Simulation summary

Task: estimate the r2SCAN+rVV10 result for Os5Sc15C19 (Cm, No. 8) (wavelength: 633, thickness: 10).
Answer: yellowness b* 1, chroma C* 2, share of sunlight that a flat surface absorbs 53 %, transmittance of daylight through a film 10 nm thick 29 %, width of the hyperbolic range of photon energy 0.00 eV and contrast of the reflectance between polarisations at 633 nm 14 points

Task: estimate the DFT (PBEsol) result for IrRh2 (R-3m, No. 166) (wavelength: 633, thickness: 10).
Answer: yellowness b* 1, chroma C* 2, share of sunlight that a flat surface absorbs 20 %, transmittance of daylight through a film 10 nm thick 8 %, width of the hyperbolic range of photon energy 0.00 eV and contrast of the reflectance between polarisations at 633 nm 7 points

Task: estimate the DFT (PBEsol) result for Ga9Cu37Si6 (R3m, No. 160) (wavelength: 633, thickness: 10).
Answer: yellowness b* 4, chroma C* 4, share of sunlight that a flat surface absorbs 30 %, transmittance of daylight through a film 10 nm thick 18 %, width of the hyperbolic range of photon energy 0.00 eV and contrast of the reflectance between polarisations at 633 nm 2 points

Task: estimate the DFT (r2SCAN) result for Rh6Ba4O19 (I23, No. 197) (wavelength: 633, thickness: 10).
Answer: yellowness b* 3, chroma C* 4, share of sunlight that a flat surface absorbs 68 %, transmittance of daylight through a film 10 nm thick 69 %, width of the hyperbolic range of photon energy 0.00 eV and contrast of the reflectance between polarisations at 633 nm 0 points

Q: What does DFT (r2SCAN) give for Rb3Te (Pnma, No. 62) (wavelength: 555, thickness: 200)?
A: The yellowness b* is -5, the chroma C* is 7, the share of sunlight that a flat surface absorbs is 86 %, the transmittance of daylight through a film 200 nm thick is 16 %, the width of the hyperbolic range of photon energy is 0.00 eV and the contrast of the reflectance between polarisations at 555 nm is 2 points.

Task: estimate the DFT (r2SCAN) result for ZnIrZrCa7 (Cmcm, No. 63) (wavelength: 633, thickness: 10).
Answer: yellowness b* 20, chroma C* 21, share of sunlight that a flat surface absorbs 38 %, transmittance of daylight through a film 10 nm thick 57 %, width of the hyperbolic range of photon energy 0.00 eV and contrast of the reflectance between polarisations at 633 nm 5 points

Q: What does DFT (PBEsol) give for Ni7Sr8H24 (Pm-3m, No. 221) (wavelength: 555, thickness: 200)?
A: The yellowness b* is -12, the chroma C* is 14, the share of sunlight that a flat surface absorbs is 51 %, the transmittance of daylight through a film 200 nm thick is 2 %, the width of the hyperbolic range of photon energy is 0.00 eV and the contrast of the reflectance between polarisations at 555 nm is 0 points.

Q: What does DFT (PBEsol) give for U2Cr2C3 (C2/m) (wavelength: 633, thickness: 10)?
A: The yellowness b* is 3, the chroma C* is 3, the share of sunlight that a flat surface absorbs is 40 %, the transmittance of daylight through a film 10 nm thick is 17 %, the width of the hyperbolic range of photon energy is 0.00 eV and the contrast of the reflectance between polarisations at 633 nm is 12 points.